{"formula": "La4CuAg", "sg": "P4/mmm, No. 123", "xc": "DFT-r2SCAN", "absorptive part of the interband relative permittivity at 0.5 eV": 38, "absorptive part of the interband relative permittivity at 0.75 eV": 44, "absorptive part of the interband relative permittivity at 1 eV": 33, "absorptive part of the interband relative permittivity at 1.25 eV": 32, "absorptive part of the interband relative permittivity at 1.5 eV": 29, "absorptive part of the interband relative permittivity at 2 eV": 19}
{"formula": "Zr2Zn2GaAl", "sg": "P-6m2, No. 187", "xc": "DFT-r2SCAN", "unscreened free-electron (Drude) plasma energy [eV]": 3.97, "smallest principal Drude plasma energy ħω_p [eV]": 2.91, "lowest-energy plasmon [eV]": 15.94, "solar absorptance αs (opaque) [%]": 49, "T_vis of a 10 nm film [%]": 27, "spectral width of the hyperbolic regime [eV]": 0.00}
{"formula": "NbCo2Ir", "sg": "Cmcm, No. 63", "xc": "DFT-r2SCAN", "magnitude of e²qQ/h at the Co site [MHz]": 24.5, "highest nuclear quadrupole resonance frequency of cobalt [MHz]": 5.12}
{"formula": "K5MnH8", "sg": "Cmmm, No. 65", "xc": "DFT-r2SCAN", "a-axis electron effective mass [m_0]": 1.9, "b-axis electron effective mass [m_0]": 2.1, "electron effective mass along the c axis [m_0]": 14}
{"formula": "Sc2MgHfAs4", "sg": "P2/m, No. 10", "xc": "DFT-r2SCAN", "Vzz(Mg) [×10²¹ V/m²]": 0.41, "electric field gradient asymmetry η at the magnesium nucleus": 0.14, "magnitude of e²qQ/h at the Mg site [MHz]": 1.96, "highest nuclear quadrupole resonance frequency of magnesium [MHz]": 0.585, "Vzz(Hf) [×10²¹ V/m²]": -4.44, "electric field gradient asymmetry η at the hafnium nucleus": 0.51}
{"formula": "La4O3N", "sg": "Pm-3m", "xc": "DFT-r2SCAN", "mean atoms-in-molecules (AIM) basin volume for La [Å3]": 20.7, "mean atoms-in-molecules (AIM) basin volume for O [Å3]": 13.5, "mean atoms-in-molecules (AIM) basin volume for N [Å3]": 15.9}
{"formula": "Co2FeAl", "sg": "P4/mmm, No. 123", "xc": "DFT-r2SCAN", "compression modulus [GPa]": 202}
{"formula": "La3CuAl2O9", "sg": "P-3m1, No. 164", "xc": "DFT-r2SCAN", "average volume per atom [Å^3/atom]": 11}